As-substituted RhAl(110) (one Al replaced in the terminating Al/Rh plane) / rev-vdW-DF2 (remark: this method missed its lab check on pure metals) / E_subst for As replacing Al, with μ(As) = E(AsH3, gas) − (3/2)E(H2, gas) and μ(Al) = E(solid Al) per atom -0.34 eV / energy of segregation from the corresponding site 4.3 Å deep to this site (negative if favorable) -2.11 eV
TiN [Fm-3m], Cu diffusing by the vacancy mechanism, substituting for Ti, as a complex with a vacant Ti site / DFT (r2SCAN) (remark: not checked against measurements) / vacancy–solute binding energy, positive for attraction -0.02 eV
OH-terminated amorphous Al2O3 (7.2 OH nm⁻²), surface Al atom (bonded to 4 O, and to N of the adsorbate; 1.7 Å below the adsorbate-free surface's top heavy atom) beside intact adsorbed SiMe2(NMe2)2, coverage 0.90 × 10¹⁴ cm⁻² / PBEsol ΔSCF on r2SCAN+rVV10 geometries (remark: its lab check passed, but had no case like this; one small patch, and a learned potential made the glass; the surface is metastable, as it has a lower form; its calibration, in a metal, may not carry over) / Al 2p3/2 core-level binding energy (CLBE, from the surface's pre-adsorption vacuum level, aligned to one measured peak) 79.65 eV
asymmetric 48.9° grain boundary (1 -4 0)/(-10 -2 7) (Σ51) in CsCl-type ScAl / r2SCAN + Landauer transport (remark: this method missed its lab check on pure metals' clean boundaries; a lower structure may exist; may depend on the cell's size) / specific resistance 4.16 fΩ m² / mean electron reflection probability for incidence from the (1 -4 0) grain 61.1 % / mean electron reflection probability for incidence from the (-10 -2 7) grain 61.6 % / area-normalized Landauer conductance 0.1476 ×10¹⁵ S/m²
reaction Co(tmeda)Cl2* → CoCl2* + tmeda* on Al/Co-terminated CoAl(110), tmeda: tetramethylethylenediamine / harmonic transition-state theory on rev-vdW-DF2 (remark: this method missed its lab check on barriers; only an estimate, as no saddle converged) / log10(kf/s⁻¹) at 200 °C 7.3 / log10(kf/s⁻¹) at 300 °C 8.4 / log10(kf/s⁻¹) at 400 °C 9.2 / log10 of the reverse reaction rate per site in s⁻¹ at unit coverages and 300 °C 6.1 / log10 of the reactive uptake coefficient per gas-surface collision at T = 300 °C 0.0
vacuum-separated HfO2 (001) slab containing 6 cation layers and constructed from the monoclinic structure (space group P21/c), with 2 adsorbed HCl per face in a 26 Å² surface unit cell / HSE06 on r2SCAN+rVV10 geometries (remark: not checked against measurements; sensitive to the arrangement of H; the k-mesh can miss a band edge) / bulk-referenced electron affinity (average of the two surfaces) 4.04 eV
non-crystalline InGaZnO4, O atom (bonded to 2 In, 1 Ga and 1 Zn; 3.36 Å from the defect) at an O vacancy holding one H (charge -1; as H on metal; the missing O was bonded to 3 In and 1 Ga; nearest metals Ga at 2.0 Å, Ga at 2.2 Å, In at 2.3 Å, In at 2.3 Å and In at 2.9 Å) / DFT (r2SCAN) (remark: such values missed their lab check; a learned potential made the glass; metals trap two of the electrons, and in HSE06 such forms are almost never as stable as charge +1; includes a lasting rearrangement of the glass) / ¹⁷O quadrupole coupling C_Q (eQV_zz/h) 2.42 MHz / ηQ 0.13
clean Mo(110), surface Mo atom (bonded to 10 Mo, and to C of the adsorbate; 0.1 Å above the adsorbate-free surface's top heavy atom; one of 2 alike) beside reacted CO2 (split into O (on Mo) and CO (on Mo)), coverage 0.89 × 10¹⁴ cm⁻² / RPBE ΔSCF on r2SCAN+rVV10 geometries (remark: other products may be lower) / binding energy Eb of the molybdenum 3d5/2 level with respect to the Fermi energy after calibration to one experimental line 227.74 eV / Mo 3d5/2 core-level shift with respect to the substrate line -0.16 eV
the reaction cyclo[C(C(C)(CH3))CHCHC(CH)CHCH]* → cyclo[C(C(C)(CH3))CHCHC(C)CHCH]* + H* on Ru(10-11) / harmonic transition-state theory on r2SCAN+rVV10//rev-vdW-DF2 (remark: the same calculation in rev-vdW-DF2 missed its lab check on barriers) / log10(kf/s⁻¹) at 200 °C 8.7 / log10(kf/s⁻¹) at 300 °C 9.6 / log10(kf/s⁻¹) at 400 °C 10.2 / log10 of the reverse reaction rate per site in s⁻¹ at unit coverages and 300 °C 6.0
the gas-phase dissociative electron attachment e⁻ + Hf(NMe2)(OH)2 → Hf(NMe2)(OH)⁻ + OH / ωB97M-V//ωB97X-D3(BJ) (remark: not checked against measurements) / thermodynamic threshold (T = 0 K) 5.36 eV
Al at the Ru(0001)/Ta-terminated WC-type TaN(0001) coincidence interface, solute coverage 1 atom per 1.01 nm², 16:13 coincidence cell, 13.9° rotation, TaN strained 2.2% and 2.2% / DFT (r2SCAN) (remark: not checked against measurements; an idealized interface, with no sites tried inside the TaN; the host has moments that may be an artifact; the conductor would break within itself first) / free-surface segregation energy of a substitutional solute in bulk ruthenium, segregated to the TaN fracture surface (negative if bound) 0.08 eV
pair of neutral Li and As atoms in vacuum, vs. Ecm, classical scattering on the repulsive part of V(r), lowest state found / scalar-relativistic PBE0 (remark: not checked against measurements) / σm at 100 eV 1.69 Å² / σm at 300 eV 0.872 Å² / σm at 1000 eV 0.345 Å² / σm at 3000 eV 0.130 Å²
clean W(110), tricarbonyl(trimethylenemethane)ruthenium adsorbed on a full inhibitor layer of pyridine (bound by pyridine → C5H4N* + ½ H2; 4.7 per nm²), less one molecule per cell,, 1.48 nm² periodic slab model / transition-state theory on rev-vdW-DF2//r2SCAN+rVV10 (remark: not checked against measurements; with estimated vibrations) / molecular desorption activation energy from the local Arrhenius slope at 250 °C 0.56 eV / log10 of the rate constant for non-dissociative desorption in s⁻¹ at 150 °C 10.9 / log10 of the rate constant for non-dissociative desorption in s⁻¹ at 250 °C 12.2 / log10 of the rate constant for non-dissociative desorption in s⁻¹ at 350 °C 13.0
the reaction Cu(acac)2* + O* → Cu(CH3C(O)CHC(CH2)O)(acac)* + OH* on Cu(111), acac: acetylacetonate / r2SCAN+rVV10//rev-vdW-DF2 (remark: this method puts whole depositions too far uphill) / ΔrE for separately adsorbed species -0.64 eV
a free-standing (110) film of 3 cation layers cut from α-PbO2-type (Pbcn) TiO2, indexed on a 4.5 × 5.5 × 4.9 Å cell, bare / one-shot HSE06 on r2SCAN+rVV10 orbitals and geometries (remark: not checked against measurements) / surface energy σ (mean of both faces) 0.96 J/m2
diffusion of the Rh vacancy along the coincidence interface of RhAl(110) with O-terminated α-quartz SiO2(0001), 10:6 heterointerface supercell, azimuthal angle 0°, misfit strain of 0.9% and -1.1% accommodated in SiO2 / DFT (PBEsol) (remark: the same calculation in r2SCAN missed its lab check; an idealized interface; metastable, as the host can rebuild around the defect) / defect formation energy at the boundary minus that of the same defect in bulk RhAl -1.60 eV
aqueous-phase ligand exchange [Co(H2O)6]²⁺ + H2NSO3⁻ → [Co(H2NSO3)(H2O)5]⁺ + H2O, ligand, in any protonation state: sulfamate / ωB97M-V/C-PCM//B3LYP-D4 with no outer waters (remark: the same calculation in ωB97M-V/SMD missed its lab check) / log K for binding at 25 °C 5.3
InF3 (01-12) surface, reaction In* + 3 F* + 3 Si(CH3)3(OCH3)(g) → In vacancy + In(OCH3)3(g) + 3 SiF(CH3)3(g) at a top In atom (originally bonded to 6 F), in-plane supercell area: 1.17 nm2 / r2SCAN+rVV10 (remark: this method missed its lab check on which materials etch) / total reaction energy per atom removed 4.50 eV
a single W adatom on Ta(110) with Si in a quarter of its top layer / r2SCAN+rVV10 (remark: the added element's arrangement is assumed) / nearest-neighbor Ta distance at the saddle point of the minimum-barrier hop 2.43 Å / hTS of the easiest hop (zero at the clean surface's outermost atom) 1.79 Å / atoms-in-molecules (AIM) charge at the saddle point of the minimum-barrier hop -0.48 e / abs(ms) of the adatom from Hirshfeld partitioning, saddle point of the lowest-barrier hop 0.70 Bohr magnetons
deposition of solid Rh from RhH(CO)4 vapor and 9/2 equiv of O3 gas with release of 4 CO2, 9/2 O2 and 1/2 H2O as gases / optB88-vdW//rev-vdW-DF2 (remark: this method missed its lab check, putting depositions too far uphill) / ΔEel for the reaction -17.75 eV / Gibbs free energy of reaction at 200 °C and 1 bar partial pressure of each gas -19.45 eV / Gibbs free energy of reaction at 300 °C and 1 bar partial pressure of each gas -19.85 eV / Gibbs free energy of reaction at 400 °C and 1 bar partial pressure of each gas -20.24 eV
otherwise unpassivated Si(001)-(2×1), reaction H* + H* → H2(g) (recombinative desorption) at the two atoms of one dimer (Si-H and Si-H), 2.36 nm² simulation cell / r2SCAN+rVV10 (remark: not checked against measurements) / energy of reaction to the separated products 2.10 eV / ΔE_rxn (adsorbed products, before desorption) 2.04 eV / energy of desorption of the gaseous product 0.06 eV
diffusion of the Si vacancy in bulk fluorite NiSi2 / DFT (r2SCAN) (remark: not checked against measurements) / energy barrier for migration 1.38 eV
aqueous hydrolysis of the Si-N bond of Si(NHSiH3)3-NH2 (Si3N4 cluster model) assisted by F⁻, 3 extra explicit H2O, [etchant] = 1 M, associative pathway / LC-ωPBE-D3(BJ)/SMD//B3LYP-D4 (remark: this method missed its lab check; ωB97M-V's Si-N barriers are far below those from measured etch rates) / ΔG‡(25 °C, largest rise from reactants or any earlier minimum) 104.6 kJ mol⁻¹ / log10 of the reaction rate per bond in 1/s from the Eyring equation at 25 °C with 1 M etchant -5.5
Cl occupying the Al sublattice at the Σ9 (221)[1-10] symmetric tilt boundary of CsCl-structured NiAl, 1.35 solute atoms/nm² / RPBE (remark: not checked against measurements; a lower structure may exist) / energy of segregation from the same kind of site in bulk NiAl to the most stable site (negative if bound) -1.50 eV